NbVGe2Sb2 in P4mm | r2SCAN (remark: metallic, and in good metals electrons carry most of the heat) | bulk/shear modulus ratio: 1.35 | speed of longitudinal sound waves: 5.61 km s⁻¹ | transverse sound velocity: 3.42 km s⁻¹ | Debye sound velocity vD: 3.78 km s⁻¹ | Debye temperature: 428 K | κph,min: 1.0 W/m·K
Ac4N2Te2S in C2/m | r2SCAN+rVV10 | bulk/shear modulus ratio: 1.86 | speed of longitudinal sound waves: 3.43 km s⁻¹ | transverse sound velocity: 1.92 km s⁻¹ | Debye sound velocity vD: 2.14 km s⁻¹ | Debye temperature: 207 K | κph,min: 0.43 W/m·K
NaI·2H2O in No. 2 | r2SCAN+rVV10 | bulk/shear modulus ratio: 2.83 | speed of longitudinal sound waves: 3.10 km s⁻¹ | transverse sound velocity: 1.52 km s⁻¹ | Debye sound velocity vD: 1.71 km s⁻¹ | Debye temperature: 207 K | κph,min: 0.57 W/m·K
BiLaOZn in No. 129 | r2SCAN | bulk/shear modulus ratio: 3.54 | speed of longitudinal sound waves: 3.25 km s⁻¹ | transverse sound velocity: 1.47 km s⁻¹ | Debye sound velocity vD: 1.66 km s⁻¹ | Debye temperature: 175 K | κph,min: 0.43 W/m·K
MnRu in No. 221 | r2SCAN (remark: metallic, and in good metals electrons carry most of the heat) | bulk/shear modulus ratio: 1.82 | speed of longitudinal sound waves: 6.09 km s⁻¹ | transverse sound velocity: 3.43 km s⁻¹ | Debye sound velocity vD: 3.82 km s⁻¹ | Debye temperature: 478 K | κph,min: 1.3 W/m·K
AgErO8W2 in No. 12 | r2SCAN | bulk/shear modulus ratio: 2.67 | speed of longitudinal sound waves: 4.62 km s⁻¹ | transverse sound velocity: 2.31 km s⁻¹ | Debye sound velocity vD: 2.59 km s⁻¹ | Debye temperature: 333 K | κph,min: 0.96 W/m·K
ScNiRu in Imma | r2SCAN (remark: metallic, and in good metals electrons carry most of the heat) | bulk/shear modulus ratio: 2.68 | speed of longitudinal sound waves: 5.91 km s⁻¹ | transverse sound velocity: 2.95 km s⁻¹ | Debye sound velocity vD: 3.31 km s⁻¹ | Debye temperature: 401 K | κph,min: 1.1 W/m·K
CaPd3Zn2 in No. 191 | r2SCAN (remark: metallic, and in good metals electrons carry most of the heat) | bulk/shear modulus ratio: 2.19 | speed of longitudinal sound waves: 4.80 km s⁻¹ | transverse sound velocity: 2.55 km s⁻¹ | Debye sound velocity vD: 2.85 km s⁻¹ | Debye temperature: 326 K | κph,min: 0.81 W/m·K
Br5CoCs3 in No. 140 | r2SCAN+U+rVV10 | bulk/shear modulus ratio: 1.72 | speed of longitudinal sound waves: 2.47 km s⁻¹ | transverse sound velocity: 1.41 km s⁻¹ | Debye sound velocity vD: 1.57 km s⁻¹ | Debye temperature: 139 K | κph,min: 0.26 W/m·K
AuZn2Zr in No. 63 | r2SCAN (remark: metallic, and in good metals electrons carry most of the heat) | bulk/shear modulus ratio: 2.84 | speed of longitudinal sound waves: 4.24 km s⁻¹ | transverse sound velocity: 2.08 km s⁻¹ | Debye sound velocity vD: 2.33 km s⁻¹ | Debye temperature: 270 K | κph,min: 0.71 W/m·K
PdPt6V in No. 123 | r2SCAN (remark: metallic, and in good metals electrons carry most of the heat) | bulk/shear modulus ratio: 2.70 | speed of longitudinal sound waves: 4.51 km s⁻¹ | transverse sound velocity: 2.25 km s⁻¹ | Debye sound velocity vD: 2.52 km s⁻¹ | Debye temperature: 305 K | κph,min: 0.83 W/m·K
AlPt2Rh in No. 69 | r2SCAN (remark: metallic, and in good metals electrons carry most of the heat) | bulk/shear modulus ratio: 3.70 | speed of longitudinal sound waves: 4.64 km s⁻¹ | transverse sound velocity: 2.07 km s⁻¹ | Debye sound velocity vD: 2.33 km s⁻¹ | Debye temperature: 286 K | κph,min: 0.83 W/m·K
Co2RuGa3 in P4/mmm | r2SCAN (remark: metallic, and in good metals electrons carry most of the heat) | bulk/shear modulus ratio: 1.81 | speed of longitudinal sound waves: 5.73 km s⁻¹ | transverse sound velocity: 3.23 km s⁻¹ | Debye sound velocity vD: 3.59 km s⁻¹ | Debye temperature: 463 K | κph,min: 1.3 W/m·K
GeMn4S8 in No. 166 | r2SCAN (remark: metallic, and in good metals electrons carry most of the heat) | bulk/shear modulus ratio: 1.35 | speed of longitudinal sound waves: 5.03 km s⁻¹ | transverse sound velocity: 3.07 km s⁻¹ | Debye sound velocity vD: 3.39 km s⁻¹ | Debye temperature: 378 K | κph,min: 0.87 W/m·K
AsK3S4 in No. 62 | r2SCAN+rVV10 | bulk/shear modulus ratio: 1.81 | speed of longitudinal sound waves: 3.85 km s⁻¹ | transverse sound velocity: 2.17 km s⁻¹ | Debye sound velocity vD: 2.42 km s⁻¹ | Debye temperature: 238 K | κph,min: 0.50 W/m·K
As2AuSn3 in No. 71 | r2SCAN (remark: metallic, and in good metals electrons carry most of the heat) | bulk/shear modulus ratio: 2.55 | speed of longitudinal sound waves: 3.62 km s⁻¹ | transverse sound velocity: 1.84 km s⁻¹ | Debye sound velocity vD: 2.06 km s⁻¹ | Debye temperature: 214 K | κph,min: 0.49 W/m·K